r2SCAN predicts that BaZr2N3 in P-3m1 (face: (0 1 2)) has a surface energy of the most stable (012) termination of 0.99 J/m^2 and a work function Φ of the (012) surface (lowest-energy termination) of 1.61 eV.
r2SCAN predicts that Y3IrTe2 in P-3m1 (face: (0 1 2), element: Ir) has a surface energy of the most stable (012) termination of 0.65 J/m^2, a work function Φ of the (012) surface (lowest-energy termination) of 3.30 eV and an Ir fraction of the (012) surface in top view of 14 %.
r2SCAN gives La3CO2 in P-3m1 (face: (0 1 2)) a surface energy of the most stable (012) termination of 0.75 J/m^2 and a work function Φ of the (012) surface (lowest-energy termination) of 2.39 eV.